Simulation summary

compound; case; theory; remark; result
single Ni impurity atom in glassy SiOₓ with x = 1.75; q = 0 e, averaged over the simulation cells; r²SCAN+rVV10 on r²SCAN geometries; "not checked against measurements; the glass is a bond-switching model"; ΔE‡ for 10 Å migration from the lowest-energy site 2.44 eV
α-cristobalite SiO2(101) with a single-silanol density of 4.9 nm⁻²; reaction O-H* + GeCl4 + MeNH2 → O-GeCl3* + MeNH2·HCl (first ligand exchange), computational cell spanning 1.63 nm^2; transition-state theory on rev-vdW-DF2//r²SCAN+rVV10; "r2SCAN+rVV10 missed its lab check on barriers; the products lie above the transition state"; "log_10 k(100 °C) for barrier crossing by the adsorbed reactant (k in s⁻¹) 7.2; log_10 k(200 °C) for barrier crossing by the adsorbed reactant (k in s⁻¹) 8.1; log_10 k(300 °C) for barrier crossing by the adsorbed reactant (k in s⁻¹) 8.7; log_10 k(400 °C) for barrier crossing by the adsorbed reactant (k in s⁻¹) 9.0"